1. Ru-site Bi in amorphous Ru50Ta50, mean over sites: RPBE on r2SCAN geometries (remark: not checked against measurements; a learned potential made the glass; only 1 site gave a value; sites were chosen for an easy hop of the host's atom) migration barrier into a neighboring Ru vacancy 0.44 eV